Computed values

compound & space group & method & remark & transverse speed of sound in a polycrystal [km/s] & elastic Debye temperature [K] \\
\hline
Fe9In2GeC3 & P-3m1, #164 & MACE-MPA-0 (machine-learned potential) & - & 3.486 & 514.6 \\
Si3C5 & P-43m & GFN1-xTB (tight binding) & - & 7.445 & 1152 \\
In2AlGaP2As2 & Fmm2, #42 & DFT (r2SCAN) & - & 2.911 & 333.4 \\
HfTi3N4 & Pm-3m & DFT-LDA & - & 4.978 & 770.2 \\
Ca2TiMn2O8 & C2/m, #12 & PET-OMat-S+D3(BJ) (machine-learned potential) & - & 3.846 & 559.4 \\
IrRh2Co9 & P-62m, #189 & PET-OMat-S (machine-learned potential) & - & 3.137 & 454.8 \\
CdAl2 & Immm, #71 & RPBE & doubtful: it relaxed to a cell whose proportions differ from the given one's by over 8% & 1.808 & 224.8 \\
Pd2SiGe & Pmc2_1, #26 & MACE-MPA-0 (machine-learned potential) & - & 2.436 & 325.7 \\
Co10Ag3Pd & Pm & EAM (force field) & - & 2.394 & 341.8 \\
NaLi3InVO6 & P1, #1 & PET-OMAD-S+D3(BJ) (machine-learned potential) & - & 2.694 & 395.4 \\
AlGaP2 & P-4m2, #115 & DFT-LDA & - & 3.912 & 476.6 \\
MgZn3SnSiO8 & R3m & DFT (PBEsol) & - & 3.124 & 476.7 \\
Cs2AgInBrCl5 & I4mm & MACE-MPA-0 (machine-learned potential) & - & 1.457 & 154.0 \\
Ga2Al4P3Sb3 & Pm, #6 & r2SCAN+D3(BJ) & - & 3.190 & 364.5 \\
Mg3ZnGe4O12 & C2, #5 & SevenNet-l3i5 (machine-learned potential) & - & 3.621 & 533.4 \\
Cu6In3ScGa2O12 & P-31m & MACE-MPA-0 (machine-learned potential) & - & 2.732 & 387.1 \\
AlInGa2O6 & R3 & DFT (PBEsol) & - & 3.883 & 597.9 \\
Sc3Ta3AlGaN2 & Amm2, #38 & PET-OMAD-S (machine-learned potential) & - & 2.873 & 384.4 \\
Rb4MoSeS3 & R3m, #160 & PET-OMat-S (machine-learned potential) & - & 1.462 & 147.7 \\
MgZn7S8 & P3m1, #156 & MACE-MPA-0 (machine-learned potential) & - & 2.787 & 338.4 \\
Hf3CN2 & Immm & MACE-MPA-0 (machine-learned potential) & - & 3.676 & 532.6 \\
CaMgMn3O8 & Cm, #8 & MACE-MPA-0 (machine-learned potential) & - & 3.544 & 525.2 \\
Ti2Cr6CN3 & C2, #5 & MACE-MPA-0 (machine-learned potential) & - & 3.425 & 525.2 \\
Mg3ZnSe4 & P-43m, #215 & PET-MAD-S 1.6 (machine-learned potential) & - & 2.321 & 263.5 \\